Q: What does r2SCAN meta-GGA give for orthorhombic HfPt₂Cu (Pmmn)?
A: The density of states within about 0.2 eV of the Fermi energy is 0.358 states/eV per atom.

Q: What does MS0 give for the hexagonal HfAuZn₄ (112̄0) surface (P6/mmm) (film thickness 8.6 Å)?
A: The density of states within about 0.2 eV of the Fermi energy is 0.455 states/eV per atom.